1. triclinic Ag4Zn2Si2Se7S (P1, #1): PBEsol+U (remark: doubtful: it includes the strain energy of another functional's geometry) energy of mixing from Ag2ZnSiS4 and Ag2ZnSiSe4 in the Pc structure 0.142 meV/atom
2. α-Zn2V2O7 (C2/c, #15): r2SCAN+D3(BJ)-ATM mean electronic relative permittivity 4.148, long-wavelength refractive index (mean over directions) 2.037